DFT results

We ran LAK on r2SCAN geometries on an In atom (bonded to 6 O at 2.04 to 2.43 Å) in low-density amorphous InGaZnO4 (5.24 g/cm³) (defect-free, melt-quenched sample 7) (remark: such values missed their lab check, which had only other elements; a learned potential made the glass; the sign means little, as η is near 1) and found that its ¹¹⁵In quadrupolar coupling constant C_Q is 193 MHz.